- Si-site Cl at the coincidence heterointerface of CoSi₂(111) and cubic (3C) SiC(111) with both surfaces terminated by Si, solute coverage 1 atom per 1.10 nm², 9:13 coincidence cell, 13.9° rotation, SiC strained 1.5% and 1.5%: r2SCAN (remark: this method missed its lab check; an idealized interface, with no sites tried inside the SiC; includes a transfer of charge that parted faces wouldn't have) Δ(2γ_int) per solute atom in the Rice-Wang model, solute on the SiC fracture surface (negative = embrittling) -3.01 eV, change in interfacial work of separation ΔW_sep per area, solute on the SiC side after fracture -0.44 J m⁻²
- Ru(C2H5)Cl3 adsorbed on Al-terminated RuAl(100): rev-vdW-DF2 smallest bond length between Ru of the adsorbate and Al of the surface 2.52 angstrom, smallest bond length between C of the adsorbate and Al of the surface 2.54 angstrom, smallest bond length between Cl of the adsorbate and Al of the surface 2.27 angstrom, longest Ru–C bond in the adsorbed species 2.38 angstrom, C–C bond length in the adsorbate 1.51 angstrom, intra-adsorbate Ru–H bond length 1.92 angstrom
- monoclinic ZrO2 in P21/c, Te on O's site, on the O site with 3 Zr neighbours at a mean 2.09 Å, net spin 0 μB at charge +2 and 1 μB at charge +1, in a metastable form at charge +1: HISS (remark: it has rearranged away from the named sites; one charge is never the lowest (negative U); from an extrapolated curve; such barriers missed their lab check, and real ones can be far lower) classical electron trapping barrier from configuration-coordinate potential energy curves, defect charge +2 before capture 0.06 eV
- gas-phase dissociation Ta(NtBu)(NMe2)3⁻ → Ta(NtBu)(NMe2)2⁻ + NMe2: ωB97M-V//ωB97X-D3(BJ) (remark: not checked against measurements; the ion is at best metastable) dissociation energy at 0 K 3.15 eV
- AlH3(N(CH3)3) adsorbed on Al/Sc-terminated Al3Sc(111) precovered with 10.3 Sc per nm², cell cross-section 1.16 nm^2: rev-vdW-DF2 (remark: this method missed its lab check on clean surfaces; it may split as it lands) chemisorption or physisorption energy (negative if bound) -2.72 eV
- Gd-doped wurtzite Al₀.₇₅Sc₀.₂₅N with Gd on 8.33% of cation sites, zero stress, one Al₃₂Sc₁₂Gd₄N₄₈ special quasirandom structure (SQS), single-domain: PBEsol (remark: not checked against measurements) elastic stiffness coefficient c11 (Voigt notation) 274 GPa, elastic stiffness coefficient c12 (Voigt notation) 144 GPa, elastic stiffness coefficient c13 (Voigt notation) 125 GPa, elastic stiffness coefficient c33 (Voigt notation) 206 GPa, elastic stiffness coefficient c44 (Voigt notation) 87 GPa
- gas-phase dissociative electron attachment e⁻ + PtMe3(OH) → PtMe3⁻ + OH: B2GP-PLYP-D3(BJ)//ωB97X-D3(BJ) (remark: not checked against measurements) thermochemical threshold Eth(0 K) 1.20 eV
- ruthenium cluster containing 6 atoms, supported on copper(111), most stable configuration found, no reaction with the surface: RPBE (remark: the same calculation in r2SCAN+rVV10 missed its lab check) energy released per atom when isolated adatoms aggregate into the cluster (positive if exothermic) 1.60 eV, formation energy per metal atom (reference: bulk metal) 1.64 eV, energy released per atom on forming the adsorbed cluster from free gas-phase atoms (positive if exothermic) 4.33 eV, splitting energy into 4-atom + 2-atom adsorbed clusters 2.01 eV, splitting energy into 3-atom + 3-atom adsorbed clusters 2.57 eV
- gaseous RuH2(PF3)4⁺, doublet, cation of: dihydridotetrakis(trifluorophosphine)ruthenium: ωB97X-D3(BJ) distance from the ruthenium centre to a ligand hydrogen atom 1.618 angstrom, shortest Ru–P bond length (central atom to ligand) 2.209 angstrom, longest center-to-ligand Ru–P distance 2.332 angstrom, angle between two Ru–H bonds 104 °, minimum H-Ru-P angle 68 °, maximum H-Ru-P angle 177 °
- the reaction Ti(CH3)I3* → TiI3* + CH3* on Al-terminated Al3Ti(110): r²SCAN+rVV10//rev-vdW-DF2 (remark: this method puts whole depositions too far uphill; may include the slab's own magnetism) ΔEr (each adsorbed species calculated separately) 0.17 eV
- gas-phase reaction Al(C2H5)3 → Al(C2H5)2(CH2) + CH3: RPBE//PBE0-D3(BJ) (remark: not checked against measurements) heat of reaction, ΔH, at 298 K 307.3 kJ mol⁻¹
- clean molybdenum (110) surface, Mo(CO)6 adsorbed on a full inhibitor layer of ethanethiol (bound by EtSH → C2H5S* + ½ H2; 5.9 per nm²), simulation cell cross-section 1.54 nm²: transition-state theory on optB88-vdW//r²SCAN+rVV10 (remark: not checked against measurements; with estimated vibrations) log10 of the first-order rate constant for molecular desorption in s⁻¹ at 150 °C 11.0, log10 of the first-order rate constant for molecular desorption in s⁻¹ at 250 °C 12.0, log10 of the first-order rate constant for molecular desorption in s⁻¹ at 350 °C 12.7